First-principles data

Compound	Space group	Method	Result
ordered Hg<sub>0.25</sub>Cd<sub>0.75</sub>Se	C2/m, #12	r²SCAN	r2SCAN-calculated ε<sub>inf</sub> 7.81
half-Heusler BiPdZr	-	GGA-PBEsol	formation enthalpy -0.5 eV atom⁻¹